We ran r2SCAN+D3(BJ) on Hf2ZrS2Se4 (P-3m1) and found that its cell parameter a is 3.726 Å and its lattice constant c is 18.27 Å.